Calculated properties

DFT-HSE06 gives Ir4Pt6Ni2CuAu3 (P1) (at 6 GPa) a volume per atom of 14.2 A^3/atom.
r2SCAN+SOC gives CrSn2 (P6222) (+1.5% biaxial strain in the (0001) plane, other dimensions held) a magnetic moment of 1.07 Bohr magnetons per atom.
DFT-r2SCAN predicts that monoclinic cadmium metasilicate (ε_[010] = -2%, uniaxial) has a conduction-band effective mass of 0.39 m0.
N12-SX gives Ag₅TaMg₄ (P4/mmm) a calculated energy gap of 0.00 eV.
r2SCAN+rVV10 gives A15 PdV₃ an electronic density of states near the Fermi level (within about 0.2 eV) of 1.493 states/eV per atom.
DFT-r2SCAN gives Bi₂InLa (P6/mmm) (remark: doubtful) an electronic density of states near the Fermi level (within about 0.4 eV) of 0.254 states/eV per atom.
MACE-MPA-0 (machine-learned potential) gives TaGd₆O₁₂ (R3̄) a lowest ω_opt(Γ) (< 0 if imaginary) of 83.11 cm-1.
PBEsol+DMFT predicts that CuYO₃ (R3̄c) has a maximum PM-phase persistent d-shell moment of 0.122 Bohr magnetons, a maximum short-time (τ = 0) d-shell moment of 0.949 Bohr magnetons and a mass enhancement factor of 1.338.
DFT (LDA) predicts that a sheet of InI3 has a calculated energy gap of 1.67 eV.
rMS-RPBEl gives Au3Ge (Imm2) a formation energy of 0.02 eV/atom.
Stillinger-Weber (force field) gives HgCdSTe (P3m1) (+1.5% (112̄0) biaxial strain) a volume per atom of 29.4 A^3/atom.
r2SCAN-L predicts that ScSb₃Se₆ (R3̄m) (R3m ordered phase, 0% dissimilar pairs) (remark: doubtful: it includes the strain energy of another functional's geometry) has a formation energy of -0.63 eV/atom.
DFT-PBEsol predicts that ZnCu₂Ti (P4/mmm) has a B_0 of 139 GPa.
PBEsol+U+SOC gives CeSc2In3 (P4/mmm) (on the lattice of CeY2In3) a magnetic moment of 0.15 Bohr magnetons per atom.
DFT-r2SCAN gives PdTl₂F₃Cl (Amm2) (remark: without LO-TO splitting) a top zone-centre optical mode of 494 cm-1.
DFT-PBEsol gives B20 manganese monosilicide a cell parameter a of 4.483 Å, a mass density of 6.119 g/cm³, an average nearest-neighbour interatomic distance of 2.267 Å, a minimum distance from Mn to its nearest neighbors of 2.267 Å and a distance from Mn to its farthest first-shell neighbor of 2.750 Å. When it is measured, a = 4.548 Å (B20 (FeSi type)) and the density is 5.88 g/cm³.